Simulation summary

Task: estimate the HSE06 result for FrAgPaSe3 [Cmcm].
Answer: calculated E_g^dir 2.64 eV

Q: What does r2SCAN give for Ca5ScZn6 [Cmmm]?
A: The imaginary part of the dielectric constant due to interband transitions at 0.5 eV is 64, the imaginary part of the dielectric constant due to interband transitions at 0.75 eV is 37, the imaginary part of the dielectric constant due to interband transitions at 1 eV is 18, the imaginary part of the dielectric constant due to interband transitions at 1.25 eV is 12, the imaginary part of the dielectric constant due to interband transitions at 1.5 eV is 9.3 and the imaginary part of the dielectric constant due to interband transitions at 2 eV is 9.2.

Task: estimate the r2SCAN+U result for Sr4Mn2O7 [P2_1/c].
Answer: largest sphere-integrated spin magnetisation 3.16 μB and E(best non-AM order) − E(best AM order) -97 meV per magnetic atom

Q: What does r2SCAN+rVV10 shifted to the HSE06 gap give for RbCmS4 [P4/nbm]?
A: The calculated onset energy in excess of the band gap E_g is 0.71 eV, the lowest photon energy with direct absorption coefficient α_dir ≥ 10 μm⁻¹ is 3.25 eV, the linear absorption coefficient (direct transitions, 589 nm) is 0.00 per μm and the η_max of an ideal 0.5 μm thick solar cell (direct transitions only) is 5.2 %.